DFT results

Task: estimate the HSE06//r2SCAN+rVV10 result for the reaction O(surface) + 2 HF(g) → 2 F(surface) + H2O(g) on fluorinated anatase TiO2(101), with 5.2 terminal F and 5.2 bridging F per nm², after replacing 1.7 O per nm² by 2 F each (1.16 nm² cell) (remark: not checked against measurements; a rebuilt layer, which a real surface needn't reach).
Answer: coverage-averaged reaction energy, 0 → this coverage -0.63 eV and mean reaction energy between 0.9 nm⁻² and this coverage -1.07 eV

Q: What does PBEsol ΔSCF on r2SCAN+rVV10 geometries give for an N atom (in C8H21N2Si; bonded to H, C and Si; donating an H bond to O) of reacted SiH2(NHtBu)2 (split into C8H21N2Si (on Cu and O) and OH (with O from the slab, with no bond to the surface)) on bare Cu₂O (111) substrate (areal coverage of 0.81 per square nanometer) (remark: its lab check passed, but had no case like this; another termination may be more stable; the surface is metastable, as it has a lower form; includes a rearrangement of the slab; other products may be lower)?
A: The N 1s BE (vs. E_vac of the adsorbate-free surface, one-point calibration to experiment) is 403.57 eV.

Task: estimate the HSE06 on r2SCAN geometries result for an O atom (bonded to 3 Ga and 1 Zn at 1.88 to 2.07 Å) in amorphous Ga-Zn oxide (Ga:Zn = 5:1) (defect-free, quenched sample 5) (remark: such values missed their lab check; a learned potential made the glass).
Answer: nuclear quadrupole coupling constant C_Q of ¹⁷O 2.39 MHz

Q: What does r²SCAN give for an O atom (bonded to 1 In, 1 Ga and 2 Zn; 2.54 Å from the defect) at an O vacancy holding two H (charge 0; as two H on metals; the missing O was bonded to 3 In and 1 Zn; nearest metals In at 2.0 Å, Zn at 2.3 Å, In at 2.5 Å, In at 2.5 Å and Zn at 2.6 Å) in a-In–Ga–Zn–O with cation ratio In:Ga:Zn = 2:1:3 (remark: such values missed their lab check; a learned potential made the glass)?
A: The nuclear quadrupole coupling constant C_Q of ¹⁷O is 2.11 MHz and the quadrupolar asymmetry parameter η_Q is 0.14.

Q: What does r²SCAN give for an ordered alloy with Mg substituting for 1 of 16 Mo atoms in Mo in Im3̄m, No. 229 (uncharged Mo₁₅Mg ordered cell, symmetry Pm-3m) (remark: good to about 1 Å³)?
A: The volume difference from the pure host crystal per magnesium atom is 0.7 Å3.

Task: estimate the r²SCAN result for layered hexagonal (held flat) Zn0.67Mg0.33O with S on 4.17% of the anion sites (stress-free, one quasi-random Zn32Mg16O46S2 cell) (remark: not checked against measurements).
Answer: a lattice parameter 3.462 Å and lattice constant c 4.439 Å

Q: What does rev-vdW-DF2 give for W at the coincidence interface of Rh(111) with two sheets of graphene (one solute atom per 0.81 nm², matched at 13:16 surface cells, rotated by 13.9°, graphene strained by -1.6% and -1.6%) (remark: the same calculation in r2SCAN missed its lab check; an idealized interface, with no sites tried inside the graphene)?
A: The segregation-induced change in the ideal work of separation per solute atom left on the graphene side (Rice-Wang, negative = embrittling) is 9.60 eV.

Task: estimate the RPBE on r2SCAN+rVV10 geometries result for Pd/1H-MoSe₂ free-standing monolayer with a four-Se vacancy cluster made of two adjacent empty columns (one Pd atom) (remark: the same calculation in r2SCAN+rVV10 missed its lab check).
Answer: −ΔE_ads at the most stable site, relative to the free atom 3.07 eV and energy at the most stable site relative to an adatom on the pristine sheet -1.68 eV

Q: What does r²SCAN give for Hf at the coincidence interface of Mo(110) with bcc Ta(110) (one solute atom per 0.63 nm², matched at 9:8 surface cells, rotated by 19.5°, Ta strained by 1.1% and 1.1%) (remark: this method missed its lab check; an idealized interface, with no sites tried inside the Ta; an atom of the conductor has entered the other material)?
A: The Rice-Wang strengthening energy per solute atom (positive = strengthening, negative = embrittling), solute remaining on the Ta surface is 1.00 eV and the change in work of separation per unit area (solute on the Ta fracture surface) is 0.25 J/m².

Q: What does ωB97M-V//r2SCAN+rVV10 give for ZnEt₂ on the pristine GaP(110) surface (adsorbed as the whole molecule, 0.80 per square nanometre) (remark: the same calculation in r2SCAN+rVV10 missed its lab check; at best metastable, as a reacted form is lower in r2SCAN+rVV10)?
A: The ΔE_ads (negative means binding) is -1.12 eV.

Task: estimate the HSE06 ΔSCF on r2SCAN geometries result for an In atom (with a share of the trapped electrons; neighbours O at 2.05, 2.16, 2.40 and 2.50 Å; nearest metal In at 2.78 Å; 4.28 Å from the defect) at interstitial H (charge -1; as a hydroxyl; nearest metals Ga at 2.4 Å, Ga at 2.6 Å, In at 2.6 Å, Ga at 2.7 Å and In at 3.0 Å) in amorphous In-Ga oxide (In:Ga = 1:2) (remark: not checked against measurements; a learned potential made the glass; metals trap two of the electrons, and in HSE06 such forms are almost never as stable as charge +1; without the cell's charged background, about 0.2 eV higher per unit of positive charge).
Answer: In 3d BE shift vs. mean In BE of the defect-free film -0.70 eV

Q: What does r2SCAN+rVV10//rev-vdW-DF2 give for I2* on Al-terminated D0₂₃ (tI16) ZrAl₃(110) (remark: the same calculation in rev-vdW-DF2 missed its lab check on binding energies; some starts fell apart, so it may be short-lived)?
A: The ΔG_ads (harmonic approximation, 200 °C, 10 Pa) is -0.43 eV, the ΔG_ads (harmonic approximation, 300 °C, 10 Pa) is -0.20 eV and the ΔG_ads (harmonic approximation, 400 °C, 10 Pa) is 0.03 eV.